Computed values

Crystal; Space group; System; Method; Hole mass (harmonic mean over directions) [m_e]; Energy relative to the unstrained cell [meV/atom]; Mean in-plane stress, positive in tension [GPa]
SiSbAsO7; P6_3; biaxially strained by +2.4% in the (11-20) plane; PBE; 3.001; 6.839; 3.427